Calculated properties

Mg3Ir2P2 (Cmcm, no. 63) by DFT-PBEsol -> electron-phonon resistivity ρe-ph at 300 K in the lowest-resistivity direction (SOC included) 60.00 μΩ cm, electrical resistivity anisotropy ratio (max/min) including spin-orbit coupling 3.47, Ziman resistivity ρe-ph at T = 77 K with spin-orbit coupling (SOC) 18.09 μΩ cm, phonon-limited TCR at 300 K with SOC 0.367 % per K, τ_Drude (300 K, SOC) 12.7 fs, unscreened plasma energy ħω_p (PBEsol, spin-orbit interaction included) 1.90 eV